Calculated properties

1. atomic Cl surface species on the Al-terminated (10-11) face of Ni2Al3: rev-vdW-DF2 (remark: this method missed its lab check on binding energies) Gibbs free energy change on adsorption (harmonic) at 200 °C and 10 Pa -3.37 eV, Gibbs free energy change on adsorption (harmonic) at 300 °C and 10 Pa -3.17 eV, Gibbs free energy change on adsorption (harmonic) at 400 °C and 10 Pa -2.97 eV
2. amorphous indium gallium zinc oxide with an atomic ratio of In:Ga:Zn = 2:1:1, Ga atom (bonded to 4 O and 1 H; to 5 O without the defect; 1.77 Å from the defect) at an O vacancy holding one H (charge +1; as H on metal; the missing O was bonded to 1 In, 2 Ga and 1 Zn; nearest metals Ga at 1.8 Å, Zn at 1.8 Å, In at 2.2 Å, Ga at 2.9 Å and In at 3.7 Å): LAK on r2SCAN geometries (remark: such values missed their lab check; a learned potential made the glass) quadrupole interaction constant C_Q of the ⁷¹Ga nucleus 32.8 MHz
3. the gas-phase insertion AlF3 + GeH2 → Al(GeH2F)F2: transition-state theory with Eckart tunneling on ωB97M-V//ωB97X-D3(BJ) (remark: this method missed its lab check on rates; overstated, as the saddle lies below the reactants; may be far slower at low pressure) log10 of the reaction efficiency k/k_coll at 100 °C in the high-pressure limit 0.0, log10 of the reaction efficiency k/k_coll at 200 °C in the high-pressure limit -0.1, log10 of the reaction efficiency k/k_coll at 300 °C in the high-pressure limit -0.5, log10 of the reaction efficiency k/k_coll at 400 °C in the high-pressure limit -0.9
4. amorphous indium gallium zinc oxide with an atomic ratio of In:Ga:Zn = 2:3:1, Ga atom (neighbours O at 1.84, 1.87 and 1.98 Å; nearest metal Zn at 2.62 Å; 2.44 Å from the defect) with the most spin in its sphere at an O vacancy holding one H (charge 0; as H on metal; the missing O was bonded to 3 In; nearest metals In at 2.0 Å, In at 2.1 Å, Ga at 2.4 Å, In at 2.6 Å and Ga at 3.1 Å): r2SCAN meta-GGA (remark: not checked against measurements; a learned potential made the glass; it may ionize in a larger cell; this method's Ga and In couplings were 30 to 70% too small in two measured radicals; the isotropic part lacks core polarization; this form is never the stable one in HSE06) ⁶⁹Ga isotropic hyperfine coupling constant 2753 MHz, ⁶⁹Ga principal HFCC (smallest in magnitude) 2679 MHz, intermediate-magnitude principal component of the gallium-69 hyperfine interaction 2681 MHz, gallium-69 principal hyperfine parameter A of largest magnitude 2898 MHz
5. amorphous SiO2 with 4.1 OH per nm², reaction O-H* + O-Mn(iPr-amd)* → (O)2Mn* + HiPr-amd (later ligand exchange; following O-H* + Mn(iPr-amd)2 → O-Mn(iPr-amd)* + HiPr-amd; the grafted Mn is bonded to one O and one OH of the surface; iPr-amd = N,N'-diisopropylacetamidinato), 1.45 nm² cell: RPBE//r2SCAN+rVV10 (remark: not checked against measurements; a second program differs on some of this step's energies; one patch of a glass that a learned potential made) ΔE_rxn (separated products) -0.07 eV, reaction energy, final state = products on the surface before desorption -0.41 eV, ΔE_des of the gaseous product 0.34 eV
6. A-La2O3, La-site Ge (Ge(La)), charge 0, spin 1/2, about C3v symmetry, nucleus: La with 7 O at 2.35 to 2.67 Å, 3.48 Å from the atom with the most spin, mean of 3 alike: PBEsol on HSE06 geometries (remark: this charge is never the stable one; the isotropic part lacks core polarization) ¹³⁹La Fermi contact hyperfine coupling 20.6 MHz, anisotropic HF constant b of ¹³⁹La (defined by A∥ = a + 2b) 0.76 MHz
7. β-Si3N4, interstitial H atom neighboring Si-site Mg (H(i)–Mg(Si)), net spin 1 μB at charge 0 and 0 μB at charge -1, in a metastable form at charge -1: HSE06 hybrid DFT mass-weighted structural difference ΔQ = (Σ mi ΔR_i²)^½ between charge states 0 and -1 1.03 amu^½ Å, largest single-atom relaxation between charge states 0 and -1 0.10 Å
8. monoclinic Ga2O3, Ga-site Pd (Pd(Ga)), charge 0, spin 1/2, on the Ga site with 6 O at a mean 2.00 Å, about C1 symmetry, nucleus: O with 2 Ga at 1.81 to 1.89 Å and 1 Pd at 2.17 Å, 2.17 Å from the atom with the most spin: DD-PBE0 on HSE06 geometries Fermi contact hyperfine coupling a_iso of ¹⁷O -91.0 MHz, axial component of the ¹⁷O hyperfine tensor, (A∥ − A_iso)/2 -26.1 MHz, ¹⁷O quadrupole coupling constant 5.00 MHz, spin density integrated over the atom's Voronoi cell 0.156 electrons
9. non-crystalline In-Ga oxide of metal composition In:Ga = 1:2, In atom (neighbours O at 2.10, 2.19, 2.20, 2.26 and 2.30 Å; H at 1.80 Å; nearest metal Ga at 3.03 Å; 1.8 Å from the defect) at an O vacancy with one H 2.3 Å away (charge -1; as H on metal; the missing O was bonded to 1 In and 3 Ga; the metals nearest to the vacant site are Ga at 1.6 Å, Ga at 1.7 Å, Ga at 2.3 Å, In at 2.7 Å and Ga at 3.3 Å): HSE06 ΔSCF on r2SCAN geometries (remark: not checked against measurements; a learned potential made the glass; metals trap two of the electrons, and in HSE06 such forms are almost never as stable as charge +1; without the cell's charged background, about 0.2 eV higher per unit of positive charge) In 3d chemical shift in binding energy, referenced to the average of all In sites in the defect-free film -0.47 eV
10. otherwise H-passivated C(110) diamond surface, reaction H(g) + F* → HF(g) (abstraction by a radical) at a surface C atom, a neighbouring C bears H, 1.07 nm² cell: HSE06-D3(BJ)//r2SCAN+rVV10 (remark: r2SCAN+rVV10 missed its lab check on barriers) barrier height referenced to the adsorbed state 0.89 eV, ΔETS with reactants at infinite separation as reference 0.87 eV, reverse activation energy from the adsorbed products 2.08 eV, effective energy barrier including the desorption step (largest climb from any state to any later state) 0.89 eV
11. tetragonal SrTiO3 in I4/mcm, Mn on Ti's site, charge -1, spin 2, about C1 symmetry, nucleus: Ti with 6 O at 1.80 to 2.05 Å, 3.89 Å from the atom with the most spin: PBEsol on HSE06 geometries (remark: some of the distortion may be the host's own) spin density integrated over the atom's Voronoi cell 0.043 electrons
12. the third intermediate in the aqueous cleavage of the Si-O bond of SiF3-OSi(OH)3 (a cluster model of SiO2) by OH⁻, 6 further explicit waters, etchant at 1 mol/L, associative path; at this point: adduct: ωB97M-V/SMD//B3LYP-D4 WBI of the Si–O bond to the leaving group 0.58, net atomic charge of the silicon centre from intrinsic atomic orbitals 1.93 e, IAO charge on the leaving O -1.04 e